Simulation summary

## gaseous MoBr⁻, septet, anion of: molybdenum monobromide
B2GP-PLYP-D3(BJ)//ωB97X-D3(BJ) results
remark: the quintet is spin-contaminated, so the true gap may differ much
relative electronic energy of the quintet state (septet = 0): 0.27 eV

## gas-phase dissociation ZnMe(OAc) → Zn(OAc) + CH3
ωB97M-V//ωB97X-D3(BJ) results
remark: not checked against measurements
bond dissociation energy at 0 K: 3.18 eV